DFT results

HSE12 predicts that As2O3 (P21) has a calculated smallest direct gap of 5.174 eV. Experiment gives As2O3 (monoclinic, P21/c) a band gap of 4.0 eV.

HSE06 gives the (110) NbK3O2S2 surface (Fmm2) (6.9 Å film) a calculated smallest direct gap of 3.919 eV.

optB88-vdW predicts that a (001)-cut slab of intermetallic LaRuIn4 (about 15 Å thick (on the ordered crystal's own axes), with Sn for the outermost In) has a density of states within about 0.2 eV of the Fermi level of 0.462 states/eV per atom.

r2SCAN gives Sn2Ge3S2Se3 (Cm) (remark: doubtful: it relaxed to a cell whose proportions differ from the given one's by over 8%) a calculated widest gap near the Fermi level of 0.384 eV and a calculated gap between filled and empty levels of 0.384 eV.

BEEF-vdW gives the Sn_In defect in intermetallic Y3Rh3In2 (P63/mcm) (1 in 8) (remark: doubtful: it includes the strain energy of another functional's geometry) a substitution energy of -0.18 eV.

HSE06 predicts that the Sc_Ca defect in calcium palladium arsenide (Ca2Pd6As3) (P31m) (1 in 6) has a density of states within about 0.4 eV of the Fermi level of 0.251 states/eV per atom.

r2SCAN predicts that magnesium hafnium nitride (MgHf4N5) (I4/m) has a volume of 11.3 Å³ per atom.

PBEsol predicts that the (10-10) intermetallic YAgAl surface (P-62m) (18.6 Å film) has a work function of 3.27 eV.